| crystal | symmetry | system | method | remark | electron band mass [m₀] |
|---|---|---|---|---|---|
| LaTiNO2 | Pmma | at 10 GPa | DFT-PBE | doubtful: the result may have an error that comes from the set-up or the analysis | 0.53 |